Crystal & Symmetry & Method & Remark & Energy of mixing from Ag2NiAu and Ag2RhAu in the P4/mmm structure [meV/atom] \\
\hline
orthorhombic Ag6Ni2RhAu3 & No. 65 & LDA & doubtful: it includes the strain energy of another functional's geometry & 7.497 \\